Simulation summary

third transition state in the aqueous cleavage of the Si-N bond of Si(NHSiH3)(NH2)2-NH2 (a cluster model of silicon nitride) by HF with H3O⁺, 3 further explicit waters, etchant at 1 mol/L, its parts already together, associative path; at this point: 2 H transfers | B3LYP-D4/C-PCM | Si-N distance (bond to the leaving group): 1.783 Å | magnitude of the imaginary frequency: 401 cm-1
low-density a-InGaZnO<sub>4</sub> (ρ = 5.53 g/cm³), O atom (bonded to 3 In and 1 Ga at 1.89 to 2.26 Å), defect-free quenched configuration #3 | HSE06 on r2SCAN geometries (remark: such values missed their lab check; a learned potential made the glass) | quadrupole coupling C_Q of ¹⁷O: 2.17 MHz
CrB-type calcium monosilicide, c < a < b setting | RPBE + Boltzmann transport with electron-phonon scattering (remark: the same calculation in r2SCAN missed its lab check on Hall coefficients for a constant mean free path; so anisotropic that a polycrystal's value can lie far from the mean) | ordinary weak-field Hall coefficient at 295 K (negative if electron-like) (field along a): -12.1 ×10⁻¹⁰ m³/C | ordinary weak-field Hall coefficient at 295 K (negative if electron-like) (field along b): 7.82 ×10⁻¹⁰ m³/C | ordinary weak-field Hall coefficient at 295 K (negative if electron-like) (field along c): -0.060 ×10⁻¹⁰ m³/C | ordinary weak-field Hall coefficient at 295 K (negative if electron-like) (averaged over directions): -1.44 ×10⁻¹⁰ m³/C | phonon-limited Hall mobility at 295 K (from the means over directions): 4.0 cm²/(V s)
WC-type tantalum nitride | r2SCAN + Boltzmann transport with electron-phonon scattering (remark: this method missed its lab check on Hall coefficients for a constant mean free path; its Fermi surface is small, so slight doping could change this greatly) | ordinary weak-field Hall coefficient at 295 K (negative if electron-like) (field along a): 488 ×10⁻¹⁰ m³/C | ordinary weak-field Hall coefficient at 295 K (negative if electron-like) (field along c): 436 ×10⁻¹⁰ m³/C | ordinary weak-field Hall coefficient at 295 K (negative if electron-like) (averaged over directions): 471 ×10⁻¹⁰ m³/C | phonon-limited Hall mobility at 295 K (from the means over directions): 1500 cm²/(V s)
gaseous WO2, N<sub>2</sub> bath gas at 100 Pa, reactant at 10 Pa | unimolecular rate theory on r2SCAN-D4//PBE0-D3(BJ) (remark: the same calculation in ωB97M-V missed its lab check on main-group rates; spin-orbit coupling is treated only roughly; a ground state's spin is unsure) | log10 of an upper bound on the total one-step unimolecular decomposition rate in s⁻¹ (100 °C): -88.4 | log10 of an upper bound on the total one-step unimolecular decomposition rate in s⁻¹ (200 °C): -67.7 | log10 of an upper bound on the total one-step unimolecular decomposition rate in s⁻¹ (300 °C): -54.2 | log10 of an upper bound on the total one-step unimolecular decomposition rate in s⁻¹ (400 °C): -44.7
[CdCl<sub>3</sub>(H<sub>2</sub>O)<sub>3</sub>]⁻(aq), S = 0 state in an octahedral environment | ωB97M-V/SMD//B3LYP-D4 with 12 explicit outer waters | total intrinsic atomic orbital charge on the outer waters: -0.14 e
otherwise H-terminated Ge(110), reaction Si2H6(g) → SiH3* + SiH3* (dissociative adsorption) at two bonded surface atoms (bare Ge and bare Ge), surface cell area 1.36 nm² | HSE06-D3(BJ)//r2SCAN+rVV10 with a ωB97M-V cluster correction (remark: not checked against measurements) | adsorption energy before reaction (negative if bound): -0.50 eV | reaction energy (from the separated reactants to the product): -2.18 eV
rutile TiO2 with 1 Mg for Ti and 1 O vacancy in 8 formula units, lowest arrangement found, (101) film clamped to the lattice of SnO2, space group P1 | DD-PBE0 on r2SCAN+rVV10 geometries (remark: not checked against measurements; for one orientation of the dopants) | calculated band gap: 3.80 eV
In-Ga-O in the amorphous phase (In:Ga at. ratio 1:1), Ga atom (bonded to 4 O; 3.30 Å from the defect) at an O vacancy (charge 0; the missing O was bonded to 3 Ga; nearest metals Ga at 1.5 Å, Ga at 1.7 Å, Ga at 2.5 Å, In at 3.0 Å and Ga at 3.3 Å) | LAK on r2SCAN geometries (remark: such values missed their lab check; a learned potential made the glass) | quadrupole coupling C_Q of ⁷¹Ga: 12.9 MHz
splitting of surface-bound BF into adsorbed boron and fluorine atoms on Ir(211) | r2SCAN+rVV10//rev-vdW-DF2 (remark: not checked against measurements) | reaction energy (each species adsorbed separately): 0.82 eV
V_O–H complex near the a-Al<sub>2</sub>O<sub>3</sub>/a-InGaZnO<sub>4</sub> interface, 1.4 Å into the a-Al<sub>2</sub>O<sub>3</sub> from interface 2 | TASK (remark: one site in one model; shallow levels aren't counted; the passivant doesn't stay bonded at the defect; includes a wider rearrangement of the stack; its depth differs with its charge) | stable charge with the Fermi level at the VBM of amorphous InGaZnO4: 3 e | stable charge with the Fermi level at the CBM of amorphous InGaZnO4: 1 e
cleavage of cyclo[CH(SiH<sub>3</sub>)CHCHCHCH]* to C5H5* and SiH<sub>3</sub>* over Si-terminated RhSi(011) (MnP-type cell with b < a < c) | harmonic transition-state theory on RPBE//rev-vdW-DF2 (remark: it probably has a faster way to split; only an estimate, as no saddle converged) | log10 of the backward rate constant in s⁻¹ (300 °C, per site at unit coverages): 3.0 | log10 of the reaction probability per collision from the gas (300 °C): -7.9